First-principles data

rhombohedral MgPd3In3 (space group R-3m), Ga-on-In substitution (Ga_In), 1 out of 12 by HSE06 hybrid DFT (remark: doubtful: it includes the strain energy of another functional's geometry) → energy of substitution 0.1 eV